First-principles data

Within r²SCAN+U with the gap of HSE06, with independent particles, PdCr2O6 (palladium chromium oxide) [Pnnm, #58] is found to have a film's extinction coefficient k at 248 nm of 1.52 and a film's refractive index n at 248 nm of 2.61. Within r²SCAN with the coupling to phonons, La2PdGa3 [Pmc21] (spin-orbit: if heavy) is found to have a Sommerfeld coefficient γ in r2SCAN, with any correction for spin-orbit coupling of 15.27 mJ/(mol K²). ZnAlPS [R3m, #160] was studied in HSEsol, where its theoretical band gap equals 2.86 eV. the La-Pt-Cu compound La2Pt4Cu3 [Cmce, #64] was studied in linear response in r²SCAN, where its electron-phonon coupling λ equals 0.33. Within r2SCAN, Zr4Zn2O [C2/m] is found to have a formation energy of -1.02 eV/atom. Within r²SCANh, Ag2HgSiSe4 [I-42m, #121] is found to have a theoretical band gap of 0.87 eV. the Ca-Mg-Zn compound Ca2MgZn [Cmcm, #63] was studied in r2SCAN, where its shear modulus equals 13 GPa and its Young's modulus equals 35 GPa. Within r²SCAN with the gap of HSE06, with independent particles, n = 3 Ruddlesden–Popper Sr4Ti3O10 is found to have a highest principal long-wave refractive index of 2.16 and an energy of the single oscillator that stands for its dispersion of 7.5 eV. Within r²SCAN+rVV10, Ga5As3Se3 [Pmm2, #25] is found to have a lattice thermal conductivity in its best direction at 300 K by the Boltzmann equation in r2SCAN of 14.80 W/(m K). Within r²SCAN+rVV10, Mg2HgCdSe4 (magnesium mercury cadmium selenide) [I-42m, #121] is found to have a lattice thermal conductivity along a at 300 K by the Boltzmann equation in r2SCAN of 2.23 W/(m K), a lattice thermal conductivity along b at 300 K by the Boltzmann equation in r2SCAN of 2.23 W/(m K), a lattice thermal conductivity along c at 300 K by the Boltzmann equation in r2SCAN of 1.25 W/(m K), a free path beyond which half of the heat is carried at 300 K by the Boltzmann equation in r2SCAN of 15.3 nm, a mean lattice thermal conductivity with one isotope of each element at 300 K by the Boltzmann equation in r2SCAN of 1.94 W/(m K) and a share of the heat-carrying phonons' scattering that is by four-phonon collisions at 300 K by the Boltzmann equation in r2SCAN of 27.1 %. Within r²SCAN+rVV10, the Ca-Ga compound Ca3Ga11 [Immm, #71] is found to have a ratio of the second-greatest to the greatest of the three principal plasma energies of 0.95, a share of sunlight that a flat surface absorbs of 31 %, a transmittance of daylight through a film 10 nm thick of 15 %, a plasmonic quality −ε1/ε2 at 633 nm of 0.19, a reflectance at 633 nm of 63 % and a contrast of the reflectance between polarisations at 633 nm of 6 points. Na2HgO2 [I4/mmm] was studied in r2SCAN, where its bulk modulus equals 51 GPa.